r2SCAN+rVV10 run on Lu2O3 in P42/nmc finished: E_form = -3.7 eV atom⁻¹; vs experimental value: Lu2O3 (Ia-3): formation enthalpy -452.8 kcal/mol (298 K, combustion calorimetry)
DFT (r2SCAN) run on La2ScN3 in P-3m1 finished: E_form = -1.6 eV atom⁻¹